## MnAuGa [P6₃/mmc]
r2SCAN results
shear modulus: 37 GPa
Young's modulus: 100 GPa